formula & symmetry & case & theory & remark & highest Γ-point phonon frequency [cm⁻¹] \\
\hline
Ag-Zn-Ga compound Ag$_{6}$ZnGa & No. 123 & - & HSE06 hybrid DFT & without LO-TO splitting & 159 \\
Sb$_{4}$SiSe$_{8}$ & No. 216 & - & SevenNet-0 (machine-learned potential) & without LO-TO splitting & 328 \\
C10Cl8 & P21/c & - & rVV10 & without LO-TO splitting & 1494 \\
CaAlCuS3 & Cmcm & - & MACE-MPA-0 (machine-learned potential) & without LO-TO splitting & 327 \\
PbSb$_{2}$O$_{6}$ & No. 51 & - & MACE-MPA-0 (machine-learned potential) & without LO-TO splitting & 844 \\
NbNi7 & P-6m2 & - & GGA-PBEsol & without LO-TO splitting & 290 \\
barium strontium tin chloride (BaSrSn$_{2}$Cl$_{12}$) & No. 166 & - & SevenNet-0 (machine-learned potential) & without LO-TO splitting & 302 \\
cesium lead bromide (Cs$_{2}$PbBr$_{4}$) & No. 12 & - & PET-MAD-S 1.6 (machine-learned potential) & without LO-TO splitting & 128 \\
cubic UNa2Br6 & Fm-3m & - & PET-OMat-S (machine-learned potential) & without LO-TO splitting & 188 \\
C$_{10}$H$_{2}$Cl$_{2}$O$_{2}$S$_{2}$ & No. 14 & at 8 GPa & PET-OMat-S+D3(BJ) (machine-learned potential) & without LO-TO splitting & 3259 \\
Sn3Sb & I-42d & - & SevenNet-0 (machine-learned potential) & without LO-TO splitting & 110 \\
RuCo2PtRh2Al6 & Pmm2 & - & PET-OMat-S (machine-learned potential) & without LO-TO splitting & 410 \\
Ti-Pd-Ni compound TiPdNi$_{4}$ & No. 216 & - & GGA-PBEsol & without LO-TO splitting & 429 \\
Ru4IrCoSi2 & P-4m2 & - & GGA-PBEsol & without LO-TO splitting & 338 \\
Ta-Nb-W-Al compound TaNb$_{5}$W$_{4}$Al$_{2}$ & No. 107 & - & PET-OMat-S (machine-learned potential) & without LO-TO splitting & 315 \\
lead tin sulfide (Pb$_{5}$Sn$_{2}$S$_{7}$) & No. 71 & - & PET-MAD-S 1.6 (machine-learned potential) & without LO-TO splitting & 239 \\